Computed values

At the PBE+D2 level, Co-site Fe (FeCo) (site 1 of 4) in CoPd (P3m1, No. 156) (25% Fe) shows a density of states within about 0.4 eV of the Fermi level of 0.927 states/eV per atom, a spin polarisation near the Fermi level of -62.61 %, a net spin moment of the cell of 9.636 μB and a largest spin moment on one atom of 2.894 μB.
At the DFT (PBE) level, KCu$_4$S$_3$ (P4/mmm, No. 123) (remark: doubtful) shows a density of states within about 0.4 eV of the Fermi level of 0.405 states/eV per atom.
At the r²SCAN+D3(BJ)-ATM level, AgAl (R-3m, No. 166) (remark: doubtful) shows a density of states within about 0.4 eV of the Fermi level of 0.309 states/eV per atom.
According to r2SCAN meta-GGA, orthorhombic osmium diboride has a density of states within about 0.4 eV of the Fermi level of 0.201 states/eV per atom.
At the DFT (PBE) level, a neutral W antisite on the Si site (WSi) (next to 2 Nb, 5 Si and 3 W) in WNbSi$_4$ (C2/m, No. 12) (36-atom cell) shows a density of states within about 0.4 eV of the Fermi level of 0.276 states/eV per atom.
According to vdW-DF, a Nb substitutional (NbCu) in copper (Fm-3m, No. 225) (1 in 27) has a density of states within about 0.4 eV of the Fermi level of 0.430 states/eV per atom.
At the DFT (PBEsol) level, IrRh$_2$Sn (I4/mmm, No. 139) (remark: doubtful) shows a density of states within about 0.4 eV of the Fermi level of 0.985 states/eV per atom.
According to DFT-LDA, a neutral O self-interstitial (O$_{i}$) in rutile iridium(IV) oxide (24-atom cell) has a density of states within about 0.4 eV of the Fermi level of 0.475 states/eV per atom.
According to WC, ZrPtSi$_2$ (Pmn2$_1$, No. 31) has a density of states within about 0.4 eV of the Fermi level of 0.347 states/eV per atom.
According to DFT (PBEsol), a neutral Sb antisite on the As site (SbAs) in Sb$_2$AsS$_2$ (C2/m, No. 12) (30-atom cell) (remark: doubtful: the average over energy may be far from the value at the Fermi level itself, and can even change the other way) has a density of states within about 0.4 eV of the Fermi level of 0.059 states/eV per atom.
At the DFT (PBE) level, a neutral Se vacancy (site 5 of 6) in HfTaSe3Te (Pm) (24-atom cell) shows a density of states within about 0.4 eV of the Fermi level of 0.412 states/eV per atom.
According to DFT (PBEsol), HfNb$_2$CN$_2$ (P-3m1, No. 164) has a density of states within about 0.4 eV of the Fermi level of 0.359 states/eV per atom.